Relaxed structures from a DFT study of Hf on Si's site next to Mg on Si's site in SiO2 (P3221)

They can include metastable forms and reference structures, such as a clean host or a free molecule. Learned potentials proposed many of the starting structures, and made any amorphous part.

A periodic cell (HfMgO96Si46, charge -1, net moment 1 μB), relaxed in HSE06:
144
Lattice="-12.4556 4.3147 0 -2.4911 -12.9442 0 7.4733 4.3147 10.9336" pbc="T T T"
Si -8.754 -6.328 0.018
Si -8.661 2.327 0.029
Si -6.181 -2.012 0.09
Si -1.161 -1.97 0.061
O -12.274 -5.97 0.604
O -2.332 -10.908 0.694
O -4.863 -10.362 0.736
O -7.322 -6.129 0.727
O -2.364 -6.135 0.743
O -9.711 -1.94 0.716
O -4.77 -1.694 0.789
O -7.271 2.606 0.796
O 0.199 -1.67 0.868
O -4.838 -6.923 1.035
O -12.272 -2.472 1.002
O -4.817 1.75 1.047
O -9.832 -6.735 1.139
O -2.289 -2.524 1.078
O -9.755 1.85 1.105
O -7.217 -2.574 1.195
Si -3.624 -10.853 1.636
Si -6.22 -6.629 1.797
Si -1.207 -6.552 1.78
Si -11.286 -6.49 1.78
Si -3.665 -2.197 1.847
Si -6.185 2.023 1.844
Si -8.667 -2.345 1.864
Si -11.135 2.098 1.89
O -1.409 0.617 2.248
O -6.688 0.613 2.432
O -6.702 -7.977 2.53
O -11.786 -7.855 2.468
O -1.588 -7.925 2.532
O -11.589 0.687 2.528
O -9.142 -3.695 2.602
O -4.201 -3.521 2.589
O -3.379 -9.808 2.838
O -5.985 -5.46 2.881
O -11.159 -5.358 2.923
O -1.051 -5.377 2.878
O -8.572 -1.154 2.945
O -3.403 -1.019 2.908
O -5.963 3.081 3.046
O 1.516 -1.146 3.071
Si -2.357 0.08 3.452
Si -2.52 -8.69 3.606
Si -5.061 -4.388 3.641
Si -0.104 -4.306 3.618
Si -7.515 -0.127 3.605
Si -7.531 -8.708 3.716
Si -10.141 -4.367 3.681
Si -10.013 4.327 3.717
O -3.139 1.355 4.001
O -3.523 -7.641 4.301
O -1.011 -3.173 4.315
O -8.497 -7.609 4.398
O -11.043 -3.239 4.393
O 1.463 1.072 4.45
O -6.042 -3.467 4.514
O -6.48 -0.924 4.541
O -8.273 0.94 4.505
O -4.034 -5.113 4.646
O -1.475 -0.604 4.617
O -1.596 -9.344 4.753
O -9.252 -5.14 4.776
O 0.777 -5.035 4.754
O -4.04 3.61 4.803
O -8.986 3.708 4.775
Si -3.655 -6.477 5.405
Si -1.106 -1.967 5.385
Si -3.376 2.222 5.359
Si -8.678 -6.459 5.51
Si 1.275 -6.378 5.482
Si -6.159 -2.182 5.474
Si 1.394 2.271 5.517
Hf -8.259 2.256 5.913
O -1.93 2.623 6.015
O 0.288 -1.735 6.15
O -2.253 -6.238 6.158
O -7.259 -6.11 6.19
O -4.773 -1.872 6.216
O -9.752 -1.788 6.162
O 2.841 2.567 6.166
O -6.507 3.171 6.338
O -4.168 1.386 6.414
O -4.77 -6.882 6.487
O -2.216 -2.367 6.479
O 0.242 -6.807 6.644
O -7.287 -2.486 6.582
O 0.424 1.873 6.743
O -7.211 6.043 6.678
O 2.674 -2.387 7.039
Si -6.148 -6.576 7.264
Si -1.204 -6.603 7.321
Si -8.719 -2.303 7.288
Si -3.608 -2.217 7.259
Si 3.807 2.014 7.336
Si -1.076 2.126 7.284
Si 1.159 -2.157 7.439
O -7.24 0.799 7.517
Mg -5.579 1.807 7.511
O 3.249 -8.022 7.921
O -3.935 -3.625 7.98
O 0.581 -3.531 8.039
O 3.21 0.644 7.964
O -1.599 0.76 7.973
O -4.116 5.044 8.037
O -1.616 -7.967 8.069
O -5.904 -5.364 8.307
O -1.18 -5.417 8.415
O -3.507 -1.044 8.364
O -1.064 3.264 8.439
O 3.8 -5.541 8.483
O 1.148 -0.97 8.543
O 3.933 3.121 8.51
O -5.93 3.171 8.746
Si -7.719 0.048 8.853
Si -4.976 -4.27 9.032
Si 2.364 -8.647 9.121
Si -0.279 -4.301 9.149
Si 2.28 0.017 9.14
Si -2.58 0.081 9.055
Si -0.122 4.342 9.171
Si -5.016 4.366 9.212
O -5.913 -3.101 9.613
O -3.553 1.209 9.701
O 1.433 -7.501 9.773
O 3.893 -3.292 9.82
O -6.476 -0.545 9.761
O -1.019 5.502 9.832
O -1.222 -3.227 9.889
O 1.484 1.194 9.882
O -5.889 5.554 9.873
O 0.705 -5.006 10.212
O -4.152 -4.942 10.244
O 3.232 -0.756 10.185
O -1.706 -0.637 10.217
O 0.739 3.651 10.344
O 5.812 3.704 10.276
O -3.963 3.783 10.326
Si -6.125 -1.87 10.632
Si 1.238 -6.361 10.902
Si 3.734 -2.116 10.894
Si -3.657 2.313 10.896

A periodic cell (HfMgO96Si46, charge -2), relaxed in HSE06:
144
Lattice="-12.4556 4.3147 0 -2.4911 -12.9442 0 7.4733 4.3147 10.9336" pbc="T T T"
Si -8.717 -6.331 0.009
Si -1.178 -2.005 0.041
Si -8.652 2.303 0.037
Si -6.162 -2.042 0.052
O -12.231 -5.875 0.57
O -4.785 -10.414 0.706
O -2.353 -6.144 0.727
O -7.314 -6.117 0.766
O -9.697 -1.923 0.765
O -4.764 -1.729 0.781
O -7.241 2.538 0.778
O -12.264 2.655 0.815
O -2.241 -10.995 0.928
O -12.255 -2.467 1.035
O -4.757 1.728 1.039
O -4.825 -6.849 1.075
O -9.823 -6.748 1.104
O -7.204 -2.645 1.125
O -2.28 -2.523 1.108
O -9.759 1.897 1.13
Si -3.62 -10.853 1.732
Si -11.273 -6.454 1.73
Si -6.21 -6.599 1.846
Si -1.207 -6.547 1.774
Si -8.623 -2.396 1.849
Si -6.133 1.995 1.828
Si -3.668 -2.215 1.858
Si -11.166 2.135 1.873
O -11.912 -7.81 2.302
O -6.598 0.577 2.434
O -1.484 0.657 2.384
O 0.833 -3.578 2.534
O -6.663 -7.957 2.575
O -1.611 -7.905 2.55
O -9.112 -3.751 2.571
O -4.188 -3.548 2.598
O -3.457 -9.734 2.887
O -11.122 -5.394 2.939
O -6.019 -5.42 2.937
O -1.063 -5.362 2.87
O -3.441 -1.043 2.932
O -8.456 -1.248 2.951
O 1.41 -1.07 3.032
O -5.924 3.106 2.973
Si -2.44 0.062 3.55
Si -2.58 -8.609 3.634
Si -0.114 -4.299 3.618
Si -7.542 -0.079 3.581
Si -10.168 4.484 3.586
Si -7.526 -8.719 3.734
Si -10.106 -4.384 3.677
Si -5.113 -4.316 3.676
O -8.496 1.025 4.192
O -3.287 1.264 4.152
O -3.564 -7.509 4.284
O 1.301 1.26 4.268
O -8.486 -7.593 4.381
O -6.083 -3.282 4.434
O -11.002 -3.24 4.373
O -1.034 -3.204 4.356
O 0.795 -5.045 4.721
O -6.591 -0.742 4.703
O -1.533 -0.646 4.683
O -9.12 4.013 4.672
O -1.678 -9.22 4.829
O -9.22 -5.129 4.789
O -4.153 -5.016 4.769
O -4.019 3.619 4.814
Si -1.131 -2.007 5.438
Si -8.672 -6.469 5.511
Si -3.706 -6.405 5.45
Si 1.283 -6.383 5.466
Si -6.203 -2.071 5.505
Si -3.423 2.239 5.461
Si 1.333 2.335 5.471
Hf -8.405 2.418 5.574
O -6.677 2.904 5.93
O -1.904 2.604 5.98
O 2.814 2.545 6.084
O -2.29 -6.174 6.185
O -7.265 -6.132 6.223
O -9.769 -1.789 6.19
O -4.779 -1.83 6.206
O 0.276 -1.777 6.175
O -4.778 -6.882 6.546
O -2.243 -2.42 6.527
O 0.205 -6.824 6.586
O -7.295 -2.495 6.613
O -4.149 1.542 6.645
O -7.233 6.035 6.65
O 0.425 1.857 6.716
O 2.733 -2.354 6.982
Si -6.172 -6.603 7.316
Si -1.214 -6.587 7.31
Si -8.733 -2.309 7.318
Si -3.648 -2.205 7.279
Si 3.771 2.001 7.273
Si -1.078 2.107 7.266
Si 1.232 -2.187 7.421
Mg -5.838 1.946 7.353
O -7.154 0.576 7.597
O 3.237 -8.064 7.884
O 3.191 0.634 7.907
O -4.037 -3.599 7.997
O 0.671 -3.572 8.031
O -1.586 0.743 7.964
O -1.643 -7.943 8.064
O -4.136 5.011 8.068
O -5.947 -5.388 8.366
O -1.125 -5.416 8.416
O -3.508 -1.045 8.384
O 3.879 3.121 8.443
O -1.051 3.246 8.422
O 1.173 -1.013 8.543
O 3.745 -5.614 8.565
Si -7.742 -0.018 8.917
O -5.888 3.078 8.856
Si 2.34 -8.68 9.077
Si -5.016 -4.286 9.079
Si -0.204 -4.312 9.146
Si 2.303 -0.006 9.103
Si -2.573 0.083 9.058
Si -0.126 4.328 9.165
Si -5.013 4.292 9.254
O 1.439 -7.521 9.746
O -5.949 -3.161 9.747
O 3.834 -3.311 9.833
O -3.489 1.197 9.77
O 1.514 1.189 9.828
O -1.141 -3.235 9.887
O -6.608 -0.611 9.949
O -5.907 5.495 9.89
O -1.044 5.452 9.86
O -4.106 -4.971 10.222
O 0.764 -5.023 10.22
O -1.664 -0.656 10.19
O 3.262 -0.746 10.166
O 5.766 3.647 10.236
O 0.76 3.632 10.321
O -3.912 3.805 10.38
Si -6.146 -1.91 10.751
Si 1.296 -6.387 10.89
Si 3.737 -2.114 10.885
Si -3.637 2.319 10.925

A periodic cell (HfMgO96Si46, charge -1, net moment 1 μB), relaxed in DD-r2SCAN (41.7% exact exchange):
144
Lattice="-12.2604 4.2471 0 -2.4521 -12.7414 0 7.3562 4.2471 10.7833" pbc="T T T"
Si -8.628 -6.221 0.029
Si -8.517 2.299 0.048
Si -6.078 -1.978 0.089
Si -1.122 -1.904 0.093
O -12.039 -5.904 0.579
O -4.758 -10.202 0.696
O -7.178 -6.044 0.677
O -2.299 -6.032 0.737
O -9.508 -1.945 0.666
O -4.65 -1.7 0.738
O -2.259 -10.743 0.752
O -7.113 2.558 0.767
O -12.01 2.632 0.856
O -12.04 -2.436 1.032
O -4.73 -6.831 1.067
O -2.196 -2.491 1.13
O -4.704 1.697 1.096
O -9.641 -6.65 1.183
O -7.058 -2.565 1.215
O -9.554 1.805 1.154
Si -3.575 -10.711 1.638
Si -6.131 -6.568 1.772
Si -1.178 -6.483 1.775
Si -11.107 -6.438 1.777
Si -8.52 -2.376 1.836
Si -3.601 -2.21 1.832
Si -6.087 1.95 1.841
Si -10.948 2.038 1.894
O -1.443 0.568 2.222
O -6.645 -7.922 2.442
O -11.62 -7.804 2.425
O -6.63 0.548 2.378
O -1.584 -7.868 2.464
O -9.029 -3.723 2.527
O -4.155 -3.543 2.515
O -11.448 0.631 2.469
O -3.369 -9.701 2.86
O -5.94 -5.442 2.893
O -1.054 -5.362 2.913
O -11.024 -5.343 2.944
O -8.463 -1.228 2.946
O -3.402 -1.06 2.92
O 1.477 -1.19 3.109
O -5.904 2.965 3.073
Si -2.379 0.06 3.43
Si -2.511 -8.563 3.571
Si -10.014 -4.323 3.643
Si -5.035 -4.333 3.595
Si -0.129 -4.253 3.592
Si -7.463 -0.143 3.559
Si -7.442 -8.589 3.669
Si -9.877 4.241 3.702
O -3.161 1.331 3.95
O -3.493 -7.475 4.208
O -1.03 -3.107 4.244
O -8.384 -7.461 4.303
O -10.895 -3.161 4.298
O -6.013 -3.344 4.368
O -8.262 0.95 4.372
O 1.414 1.086 4.369
O -6.444 -0.832 4.575
O -1.5 -0.574 4.608
O -1.599 -9.161 4.742
O -4.051 -4.995 4.665
O 0.76 -4.919 4.743
O -9.13 -5.03 4.77
O -3.974 3.588 4.757
O -8.864 3.686 4.787
Si -3.602 -6.364 5.35
Si -1.087 -1.933 5.332
Si -3.328 2.202 5.3
Si -8.532 -6.355 5.445
Si 1.27 -6.271 5.416
Si -6.062 -2.129 5.402
Si 1.375 2.25 5.458
Hf -8.123 2.18 5.832
O -1.87 2.56 5.916
O -2.181 -6.14 6.043
O 0.322 -1.717 6.042
O -7.104 -6.038 6.089
O -4.642 -1.877 6.067
O -9.548 -1.791 6.051
O 2.828 2.516 6.075
O -6.327 3.094 6.173
O -4.099 1.392 6.374
O -4.65 -6.815 6.464
O -2.13 -2.352 6.466
O 0.275 -6.712 6.592
O -7.116 -2.477 6.553
O -7.064 5.911 6.619
O 0.444 1.83 6.692
O 2.648 -2.398 6.98
Si -6.048 -6.532 7.19
Si -1.181 -6.533 7.224
Si -8.561 -2.296 7.204
Si -3.549 -2.22 7.17
Si 3.759 1.947 7.248
Si -1.058 2.058 7.196
Si 1.138 -2.163 7.343
O -7.121 0.786 7.4
Mg -5.471 1.804 7.503
O 3.19 -7.926 7.825
O 3.149 0.584 7.842
O -1.592 0.693 7.844
O -1.624 -7.896 7.928
O -3.917 -3.618 7.856
O 0.534 -3.526 7.907
O -4.094 4.885 7.907
O -5.843 -5.353 8.26
O -1.199 -5.386 8.343
O -3.503 -1.062 8.278
O 3.731 -5.46 8.378
O 3.863 3.03 8.429
O -1.083 3.164 8.365
O 1.107 -1.004 8.454
Si -7.612 0.061 8.735
O -5.876 3.087 8.775
Si -4.938 -4.226 8.931
Si -2.582 0.073 8.934
Si 2.296 -8.515 9.02
Si -0.323 -4.246 9.036
Si 2.21 0.008 9.021
Si -4.964 4.289 9.138
Si -0.153 4.262 9.055
O -5.865 -3.045 9.466
O -3.534 1.228 9.532
O 1.361 -7.362 9.617
O 3.809 -3.197 9.664
O -1.257 -3.15 9.724
O -6.391 -0.513 9.66
O 1.413 1.206 9.697
O -1.029 5.441 9.679
O -5.792 5.528 9.729
O 0.642 -4.904 10.128
O 3.141 -0.706 10.108
O -1.734 -0.603 10.123
O -4.114 -4.837 10.159
O 0.702 3.619 10.246
O 5.684 3.69 10.203
O -3.884 3.776 10.245
Si -6.025 -1.837 10.501
Si 1.208 -6.254 10.768
Si 3.681 -2.061 10.765
Si -3.587 2.295 10.752

A periodic cell (HfMgO96Si46, charge -2), relaxed in DD-r2SCAN (41.7% exact exchange):
144
Lattice="-12.2604 4.2471 0 -2.4521 -12.7414 0 7.3562 4.2471 10.7833" pbc="T T T"
Si -8.604 -6.227 0.027
Si -1.143 -1.947 0.041
Si -8.514 2.288 0.032
Si -6.069 -1.977 0.071
O -12.023 -5.843 0.544
O -4.725 -10.226 0.678
O -7.174 -6.058 0.714
O -2.298 -6.02 0.717
O -9.503 -1.89 0.715
O -4.647 -1.696 0.736
O -7.095 2.513 0.727
O -2.219 -10.769 0.849
O -12.018 2.607 0.772
O -12.032 -2.417 1.045
O -4.721 -6.786 1.098
O -2.197 -2.495 1.12
O -4.675 1.656 1.052
O -9.649 -6.654 1.158
O -7.051 -2.585 1.181
O -9.559 1.839 1.151
Si -3.572 -10.698 1.678
Si -11.113 -6.41 1.736
Si -6.122 -6.556 1.819
Si -1.183 -6.466 1.76
Si -8.496 -2.384 1.839
Si -3.597 -2.211 1.828
Si -6.056 1.924 1.804
Si -10.974 2.059 1.853
O -11.71 -7.764 2.322
O -1.473 0.601 2.287
O -6.585 0.521 2.355
O -6.604 -7.905 2.509
O -1.6 -7.843 2.464
O -9.017 -3.744 2.498
O 0.796 -3.586 2.456
O -4.145 -3.547 2.512
O -3.411 -9.646 2.873
O -5.956 -5.4 2.921
O -11.015 -5.347 2.933
O -1.067 -5.341 2.899
O -3.397 -1.073 2.927
O -8.393 -1.28 2.977
O 1.373 -1.123 3.036
O -5.861 2.98 2.982
Si -7.473 -0.1 3.546
Si -2.407 0.056 3.481
Si -2.544 -8.508 3.576
Si -9.996 -4.33 3.626
Si -5.054 -4.281 3.608
Si -0.131 -4.242 3.579
Si -9.994 4.33 3.607
Si -7.446 -8.617 3.702
O -3.238 1.275 4.042
O -3.513 -7.397 4.192
O -8.378 1.002 4.192
O 1.295 1.2 4.242
O -8.388 -7.465 4.293
O -10.867 -3.16 4.282
O -6.008 -3.232 4.334
O -1.034 -3.113 4.257
O -6.48 -0.722 4.639
O -1.51 -0.589 4.639
O -4.098 -4.935 4.713
O 0.769 -4.923 4.711
O -8.992 3.84 4.709
O -1.642 -9.084 4.769
O -9.115 -5.034 4.753
O -3.947 3.586 4.775
Si -8.537 -6.368 5.435
Si -3.626 -6.314 5.362
Si 1.279 -6.268 5.398
Si -6.073 -2.044 5.411
Si -1.086 -1.948 5.356
Si -3.339 2.207 5.368
Si 1.338 2.288 5.412
Hf -8.183 2.298 5.65
O -1.828 2.548 5.879
O -6.468 2.916 5.858
O 2.814 2.501 5.996
O -2.2 -6.098 6.051
O -7.113 -6.047 6.091
O -9.556 -1.779 6.06
O -4.641 -1.821 6.068
O 0.329 -1.742 6.052
O -4.656 -6.799 6.478
O 0.257 -6.718 6.55
O -2.141 -2.375 6.477
O -4.023 1.477 6.547
O -7.115 -2.461 6.551
O -7.08 5.928 6.605
O 0.46 1.829 6.67
O 2.699 -2.321 7.022
Si -6.064 -6.539 7.199
Si -1.184 -6.518 7.209
Si -8.561 -2.286 7.208
Si -3.563 -2.2 7.175
Si 3.727 1.948 7.196
Si -1.048 2.044 7.177
Si 1.188 -2.158 7.347
Mg -5.666 1.936 7.268
O -7.121 0.682 7.401
O -9.063 -3.699 7.781
O -3.975 -3.596 7.845
O 3.117 0.601 7.811
O -1.561 0.68 7.838
O -1.636 -7.877 7.916
O 0.584 -3.532 7.905
O -4.099 4.874 7.907
O -5.869 -5.357 8.272
O -1.164 -5.379 8.333
O -3.478 -1.067 8.298
O -1.07 3.155 8.344
O 3.708 -5.499 8.42
O 3.814 3.054 8.362
O 1.078 -0.997 8.462
Si -7.625 0.044 8.741
O -5.818 2.997 8.796
Si -4.962 -4.227 8.937
Si -2.557 0.078 8.938
Si 2.288 -8.529 8.964
Si -0.279 -4.245 9.029
Si 2.207 0.003 8.997
Si -0.156 4.258 9.04
Si -4.958 4.232 9.128
O -5.89 -3.073 9.522
O 1.386 -7.357 9.575
O -3.458 1.219 9.596
O -1.217 -3.16 9.726
O 3.781 -3.221 9.683
O -6.448 -0.537 9.72
O 1.431 1.214 9.68
O -1.053 5.417 9.672
O -5.835 5.459 9.702
O 0.675 -4.911 10.126
O -4.09 -4.848 10.126
O 3.144 -0.708 10.08
O -1.684 -0.613 10.108
O 5.656 3.64 10.145
O 0.712 3.621 10.226
O -3.863 3.791 10.256
Si -6.042 -1.842 10.538
Si 1.243 -6.269 10.744
Si 3.676 -2.061 10.755
Si -3.569 2.309 10.768

A periodic cell (HfMgO96Si46, charge -1, net moment 1 μB), relaxed in r2SCAN:
144
Lattice="-12.2978 4.2601 0 -2.4596 -12.7802 0 7.3787 4.2601 10.8319" pbc="T T T"
Si -8.624 -6.236 0.038
Si -8.529 2.304 0.048
Si -6.09 -1.965 0.079
Si -1.132 -1.915 0.063
O -12.014 -5.913 0.549
O -9.525 -1.86 0.642
O -4.715 -10.237 0.667
O -7.146 -6.067 0.661
O -2.247 -6.044 0.672
O -4.637 -1.695 0.714
O -7.097 2.562 0.746
O -12.015 2.616 0.787
O -2.197 -10.812 0.855
O -4.685 -6.842 1.141
O -12.036 -2.487 1.08
O -2.177 -2.521 1.142
O -4.669 1.699 1.13
O -9.616 -6.68 1.228
O -7.073 -2.543 1.228
O -9.551 1.781 1.178
Si -3.572 -10.763 1.674
Si -6.129 -6.599 1.804
Si -11.113 -6.463 1.782
Si -1.176 -6.522 1.776
Si -8.553 -2.334 1.839
Si -3.606 -2.238 1.832
Si -6.084 1.946 1.852
Si -10.978 2.03 1.882
O -1.454 0.535 2.24
O -1.621 -7.921 2.442
O -11.656 -7.847 2.4
O -6.628 0.522 2.374
O -6.654 -7.973 2.459
O -9.086 -3.711 2.489
O -4.175 -3.597 2.486
O -11.495 0.61 2.451
O -3.428 -9.742 2.918
O -1.082 -5.4 2.939
O -5.995 -5.472 2.952
O -11.07 -5.367 2.971
O -8.51 -1.205 2.991
O -3.431 -1.101 2.96
O 1.448 -1.195 3.11
O -5.938 2.963 3.106
Si -2.41 0.045 3.462
Si -2.547 -8.58 3.594
Si -10.048 -4.317 3.644
Si -5.07 -4.335 3.614
Si -0.144 -4.268 3.602
Si -7.489 -0.105 3.596
Si -7.47 -8.624 3.705
Si -9.936 4.271 3.697
O -3.212 1.335 3.952
O -3.526 -7.458 4.215
O -1.064 -3.105 4.236
O -8.434 -7.487 4.33
O -10.946 -3.152 4.305
O 1.369 1.125 4.333
O -6.058 -3.308 4.352
O -8.276 1.035 4.376
O -6.472 -0.781 4.646
O -4.074 -4.958 4.721
O -1.527 -0.559 4.674
O -1.612 -9.144 4.786
O -9.126 -5.006 4.773
O 0.761 -4.903 4.778
O -3.99 3.605 4.82
O -8.917 3.762 4.819
Si -3.331 2.197 5.334
Si -3.598 -6.347 5.381
Si 1.289 -6.271 5.443
Si -6.078 -2.113 5.436
Si -1.088 -1.945 5.364
Si -8.545 -6.348 5.465
Si 1.376 2.271 5.467
Hf -8.139 2.271 5.87
O -1.843 2.567 5.918
O -2.147 -6.113 6.044
O 0.355 -1.733 6.042
O -7.085 -6.029 6.08
O -4.624 -1.877 6.074
O -9.541 -1.775 6.06
O 2.857 2.525 6.062
O -6.393 3.109 6.332
O -4.047 1.347 6.436
O -4.619 -6.824 6.533
O -2.105 -2.399 6.531
O 0.31 -6.729 6.647
O -7.108 -2.507 6.615
O 0.473 1.823 6.733
O -7.055 5.982 6.678
O 2.691 -2.401 7.048
Si -6.055 -6.547 7.215
Si -8.582 -2.321 7.241
Si -3.552 -2.25 7.208
Si -1.051 2.047 7.224
Si -1.172 -6.548 7.253
Si 3.767 1.957 7.273
Si 1.156 -2.183 7.372
O -7.143 0.694 7.441
Mg -5.507 1.716 7.481
O 3.179 -7.993 7.818
O -1.644 -7.939 7.916
O -3.948 -3.665 7.881
O 0.546 -3.569 7.918
O 3.159 0.569 7.859
O -1.577 0.66 7.87
O -4.116 4.876 7.894
O -5.899 -5.392 8.339
O -3.519 -1.094 8.341
O -1.21 -5.424 8.415
O -1.106 3.154 8.413
O 3.714 -5.537 8.471
O 1.084 -1.017 8.499
O 3.817 3.035 8.484
O -5.989 3.103 8.684
Si -7.663 0.025 8.8
Si 2.279 -8.542 9.047
Si -4.973 -4.247 8.988
Si -2.582 0.058 8.979
Si -0.316 -4.261 9.082
Si 2.207 0.006 9.056
Si -5.041 4.309 9.104
Si -0.161 4.277 9.077
O -5.915 -3.055 9.515
O 1.344 -7.364 9.636
O -3.555 1.224 9.568
O 3.766 -3.222 9.707
O 1.394 1.219 9.723
O -5.885 5.549 9.701
O -1.056 5.466 9.694
O -1.267 -3.146 9.753
O -6.436 -0.505 9.773
O 0.666 -4.886 10.203
O -4.129 -4.834 10.233
O 3.147 -0.695 10.167
O -1.722 -0.584 10.197
O 5.689 3.718 10.249
O 0.722 3.667 10.284
O -4.022 3.754 10.261
Si -6.032 -1.85 10.584
Si 1.238 -6.263 10.819
Si 3.7 -2.067 10.816
Si -3.606 2.296 10.8

A periodic cell (HfMgO96Si46, charge -2), relaxed in r2SCAN:
144
Lattice="-12.2978 4.2601 0 -2.4596 -12.7802 0 7.3787 4.2601 10.8319" pbc="T T T"
Si -8.587 -6.237 0.014
Si -6.067 -1.997 0.037
Si -1.138 -1.94 0.042
Si -8.519 2.289 0.025
O -11.994 -5.832 0.525
O -4.641 -10.285 0.634
O -7.136 -6.045 0.686
O -2.24 -6.047 0.673
O -9.49 -1.852 0.668
O -4.619 -1.724 0.688
O -7.066 2.497 0.691
O -12.019 2.638 0.744
O -2.129 -10.908 1.037
O -4.674 -6.773 1.15
O -12.012 -2.455 1.1
O -4.609 1.672 1.101
O -9.612 -6.692 1.177
O -7.04 -2.609 1.174
O -2.159 -2.504 1.168
O -9.554 1.843 1.177
Si -3.564 -10.76 1.742
Si -11.098 -6.425 1.729
Si -6.112 -6.558 1.832
Si -1.163 -6.505 1.77
Si -8.504 -2.383 1.816
Si -3.601 -2.238 1.834
Si -6.035 1.922 1.807
Si -10.994 2.073 1.858
O -11.759 -7.796 2.247
O -1.523 0.582 2.35
O -6.548 0.494 2.357
O -6.608 -7.938 2.489
O -1.616 -7.891 2.467
O -9.049 -3.761 2.456
O -4.156 -3.6 2.498
O 0.795 -3.597 2.456
O -3.482 -9.66 2.926
O -1.08 -5.371 2.926
O -11.03 -5.389 2.97
O -6.011 -5.415 2.977
O -8.415 -1.287 2.983
O -3.468 -1.104 2.97
O -5.904 3.002 2.996
O 1.366 -1.114 3.064
Si -7.505 -0.075 3.543
Si -2.483 0.043 3.543
Si -2.588 -8.505 3.605
Si -10.013 -4.323 3.63
Si -5.094 -4.266 3.636
Si -0.141 -4.248 3.597
Si -10.069 4.424 3.562
Si -7.469 -8.625 3.7
O -8.457 1.078 4.072
O -3.346 1.264 4.091
O -3.556 -7.357 4.199
O 1.239 1.292 4.178
O -8.428 -7.462 4.286
O -6.054 -3.165 4.31
O -10.9 -3.14 4.273
O -1.073 -3.115 4.263
O -6.568 -0.653 4.726
O -1.57 -0.583 4.723
O -9.027 4.043 4.695
O -1.679 -9.045 4.834
O -9.103 -4.991 4.777
O -4.146 -4.888 4.791
O 0.78 -4.901 4.752
O -3.978 3.628 4.812
Si -8.545 -6.355 5.447
Si -3.641 -6.289 5.407
Si 1.299 -6.269 5.423
Si -6.11 -2.007 5.448
Si -1.107 -1.966 5.403
Si -3.386 2.227 5.42
Si 1.323 2.329 5.42
Hf -8.304 2.41 5.511
O -1.835 2.551 5.878
O -6.556 2.846 5.861
O 2.821 2.53 5.997
O -2.185 -6.063 6.068
O -7.101 -6.048 6.099
O -9.557 -1.763 6.087
O -4.639 -1.79 6.063
O 0.344 -1.762 6.065
O -4.639 -6.813 6.558
O 0.278 -6.751 6.583
O -7.116 -2.501 6.614
O -2.141 -2.43 6.551
O -4.049 1.527 6.645
O -7.086 5.959 6.624
O 0.464 1.805 6.685
O 2.755 -2.406 6.951
Si -6.084 -6.568 7.248
Si -1.18 -6.541 7.238
Si -3.596 -2.217 7.21
Si -1.061 2.026 7.192
Si 3.736 1.951 7.206
Si -8.583 -2.311 7.261
Si 1.239 -2.226 7.342
Mg -5.762 1.885 7.313
O -7.014 0.468 7.535
O -9.108 -3.757 7.782
O -1.569 0.638 7.846
O 3.14 0.567 7.795
O -1.658 -7.927 7.906
O -4.052 -3.624 7.86
O 0.633 -3.618 7.896
O -4.134 4.855 7.916
O -5.937 -5.4 8.367
O -1.157 -5.43 8.412
O -3.521 -1.09 8.36
O 3.795 3.036 8.415
O -1.094 3.132 8.385
O 3.678 -5.589 8.537
O 1.145 -1.078 8.493
O -5.929 3.019 8.812
Si -7.664 -0.028 8.868
Si 2.277 -8.566 9
Si -5.01 -4.247 9.002
Si 2.241 -0.014 9.019
Si -2.577 0.069 8.975
Si -0.241 -4.275 9.068
Si -0.165 4.256 9.062
Si -5.025 4.235 9.15
O 1.361 -7.376 9.596
O -5.945 -3.09 9.616
O -3.489 1.223 9.629
O -1.183 -3.153 9.736
O 3.729 -3.213 9.693
O 1.416 1.204 9.668
O -1.079 5.421 9.697
O -5.884 5.5 9.718
O -6.578 -0.552 9.988
O 3.195 -0.665 10.146
O -4.078 -4.85 10.178
O 0.728 -4.9 10.199
O -1.677 -0.597 10.16
O 5.66 3.678 10.215
O 0.736 3.64 10.256
O -3.926 3.803 10.303
Si -6.059 -1.886 10.692
Si 1.301 -6.286 10.793
Si 3.715 -2.054 10.796
Si -3.573 2.32 10.816
